An O atom (bonded to 2 Si at 1.63 to 1.66 Å with an angle of 130°; 3.4 Å from the defect's centre; 0.8 Å into the amorphous SiO2 from the interface) at a Si dangling bond (backed by three Si) (charge 0; spin moment 1 μB; 0.9 Å into the Si from the interface) in a stack of SiO2 on Si(001) (model 3) was studied in HSE06 ΔSCF (remark: atoms' shifts narrowly missed their lab check; one small model of the interface; the mean of any spin-split line), where its ΔBE(O 1s) vs. the interior mean of defect-free amorphous SiO$_2$ equals -1.10 eV.

MoO(HCl)N_ads → MoON_ads + HCl_ads on Mo$_2$N(001) (β phase, Mo/N surface termination) was studied in optB88-vdW//rev-vdW-DF2 (remark: the same calculation in rev-vdW-DF2 missed its lab check), where its energy barrier for the surface reaction from the adsorbed initial state equals 0.52 eV.